| Formula | Space group | Functional | Hydrogenic donor binding energy [meV] | Orbit radius of a donor electron in the hydrogenic model [Å] | Effective static dielectric constant seen by a point charge |
|---|---|---|---|---|---|
| Ag2CdGeS4 | Pna21 | r2SCAN | 29.5 | 26.5 | 9.2 |
| tetragonal ordered CdTe0.75Se0.25 | I-42m | r2SCAN+rVV10 | 11.8 | 58.6 | 10.4 |
| tetragonal Br2 Cl4 K2 Te1 | I4/m | r2SCAN+rVV10 | 293.8 | 3.6 | 7.7 |
| SrIn2S4 | Imma | r2SCAN | 8.1 | 54.0 | 16.4 |
| InGa2As3 | Cc | r2SCAN+rVV10 | 2.5 | 199.8 | 14.4 |
| orthorhombic Cu1 K1 Lu2 S4 | Cmcm | r2SCAN | 83.3 | 6.3 | 13.8 |
| Mg2CdZn2S5 | I-4m2 | r2SCAN | 58.7 | 15.9 | 7.7 |
| β-strontium orthosilicate | - | r2SCAN | 67.8 | 9.1 | 12.2 |
| Ga4Al2O9 | C2/m | r2SCAN | 54.9 | 13.0 | 10.0 |
| rhombohedral Dy1 Li1 Se2 | R-3m | r2SCAN+rVV10 | 26.6 | 14.5 | 18.0 |
| wurtzite-stannite Ag2HgGeS4 | - | r2SCAN | 10.3 | 51.9 | 13.6 |
| tetragonal ordered Cd0.25Zn0.75Se | I-42m | r2SCAN+rVV10 | 18.5 | 40.7 | 9.5 |
| GeSi2S6 | C2/c | r2SCAN+rVV10 | 157.0 | 5.8 | 8.0 |
| orthorhombic Cu1 K2 P1 | Cmcm | r2SCAN | 78.5 | 9.3 | 10.1 |
| rhombohedral Mg1 Se1 Te1 Zn1 | R3m | r2SCAN+rVV10 | 32.2 | 26.6 | 8.4 |
| tetragonal ordered MgSe0.5S0.5 | P-4m2 | r2SCAN | 101.5 | 11.0 | 6.5 |